| Compound | Symmetry | System | Method | Remark | Result |
|---|---|---|---|---|---|
| TiS2 | I41/amd | C substituting for S, 1 in 16 | r²SCAN | - | substitution energy 4.98 eV |
| AgPdCa₄ | P4/mmm | neutral Ag_{Pd}, 24-atom cell | r²SCAN | - | density of states within about 0.4 eV of the Fermi level 0.615 states/eV per atom |
| BiSrAsO₅ | P1̄ | Cl_{O} (site 5 of 5), 1 in 30 | TPSSh | doubtful | calculated widest gap near the Fermi level 1.592 eV |
| β-vanadium pentoxide | P2₁/m | Ni_{V} (4-fold site), 1 in 8 | r2SCAN+rVV10 | - | net spin moment of the cell 1 μB; largest spin moment on one atom 0.746 μB |
| AlTi₄N₃ | P6₃/mmc | - | HSE06 | - | calculated gap between filled and empty levels 0.000 eV |
| PtY₃(100) slab | Pnma | 3.5 Å film | HSE06 | doubtful: the run may have ended in a false, metastable or unconverged electronic or spin state | work function 2.41 eV |
| Ni₈PdFeMn₂ | Amm2 | - | WC | - | density of states within about 0.4 eV of the Fermi level 0.884 states/eV per atom; spin polarisation near the Fermi level -16.69 %; largest spin moment on one atom 3.330 μB |
| UO2Br | Cmcm | sheet, 2 layers | rev-vdW-DF2+U | - | electron affinity 5.71 eV |
| Pd₃PtMg₂(100) slab | Cmmm | 4.0 Å film | PBEsol | - | work function 4.55 eV |
| TaMnCo2 | Fm-3m | - | PBEsol | - | elastic Debye temperature 392.2 K |
| Mo₃W₄(001) slab | C2/m | 10.4 Å film | PBEsol | - | density of states within about 0.2 eV of the Fermi level 0.856 states/eV per atom |
| Pd₄LaGe₂(001) slab | P4₂/mnm | 7.9 Å film | r²SCAN | - | mean distance to the nearest neighbour 2.577 Å; distance between the film's outermost nuclei 6.106 Å; shortest distance between two atoms 2.486 Å |
| Al2BP3 | - | (100) film, about 7 Å thick (on the ordered crystal's own axes), with N for the outermost P | LDA | - | electron affinity 4.21 eV |
| Si₃C | R3 | B_{C} (site 3 of 3), 1 in 12 | HSE06 | doubtful | net spin moment of the cell 0.500 μB; largest spin moment on one atom 0.041 μB |
| CaNiIn2 | Cmcm | (001) surface, 15.0 Å film | HSEsol | doubtful: it includes the strain energy of another functional's geometry | surface energy 1.33 J/m² |
| Al₄Ga₄NP₇ | P1 | In_{Ga} (site 1 of 4), 1 in 8 | r2SCAN+D4 | - | substitution energy 0.61 eV |
| CuPtRhNb | I4̄m2 | - | LDA | - | density of states within about 0.4 eV of the Fermi level 0.442 states/eV per atom |
| Fe₄Mn₃ | R3 | - | PBEsol | - | density of states within about 0.4 eV of the Fermi level 1.363 states/eV per atom; spin polarisation near the Fermi level 40.33 %; largest spin moment on one atom 2.091 μB |
| SrCoSi | P4/nmm | neutral Sr vacancy, 24-atom cell | r2SCAN-L | - | density of states within about 0.4 eV of the Fermi level 0.632 states/eV per atom |
| Ni₁₂SrB₆ | R3̄m | Au_{Ni} (3-fold site), 8.33% Au | r2SCAN+SOC | - | density of states within about 0.4 eV of the Fermi level 0.469 states/eV per atom |
| alpha-lithium oxide | - | Cd_{Li}, 6.25% Cd | PBEsol | doubtful: the moment doesn't fit the electron count, so bands are partly filled on this k-mesh | net spin moment of the cell 0.531 μB; largest spin moment on one atom 0.081 μB |
| magnesium cyanamide | R3̄m | Cr_{Mg}, 1 in 16 | HSE06 | doubtful | calculated widest gap near the Fermi level 2.314 eV |
| NiPd₄La₂Sb₃ | P4̄m2 | neutral Va_{Pd} (site 2 of 3), 30-atom cell | r²SCAN | - | density of states within about 0.4 eV of the Fermi level 0.779 states/eV per atom |
| Tl₂LiSbCl₆ | C2/m | Sn_{Sb}, 1 in 4 | vdW-DF2 | - | net spin moment of the cell 1.003 μB; largest spin moment on one atom 0.303 μB |
| potassium copper fluoride | Pm3̄m | neutral Hᵢ, 40-atom cell | r²SCAN | - | largest shift of a host atom 0.336 Å |
| Ti₂Hf₃Se₈Te₂ | - | Sb_{Se} (site 1 of 8) in a sheet, 1 in 16 | r²SCAN | - | substitution energy 2.19 eV |
| As2O3 | - | neutral O vacancy (site 1 of 3) in a sheet, 20-atom cell | r2SCAN+rVV10 | - | calculated widest gap near the Fermi level 3.123 eV; calculated gap between filled and empty levels 3.123 eV |
| Ga₇P₂As₄Sb | Cm | neutral As_{Ga} (site 2 of 7), 42-atom cell, from the pure elements | LDA | doubtful: it includes the strain energy of another functional's geometry | defect formation energy 1.95 eV |
| FeCrRe₈Si₆ | I4̄2m | - | r²SCAN | - | net moment 0.17 μB per atom |
| face-centered cubic zirconium(110) slab | - | 14.2 Å film | PBEsol | - | density of states within about 0.2 eV of the Fermi level 1.510 states/eV per atom |
| Ga₂Al₆P₆BiSb | Cm | - | r²SCAN | - | density 3.739 g/cm³; mean distance to the nearest neighbour 2.408 Å; lattice constant a 27.30 Å; lattice constant b 3.984 Å; lattice constant c 6.902 Å; β of the conventional cell 104.6 ° |
| AlZn₃ScO₆ | R3m | - | GW (G0W0 from r2SCAN) | - | calculated widest gap near the Fermi level 4.138 eV; calculated gap between filled and empty levels 4.138 eV |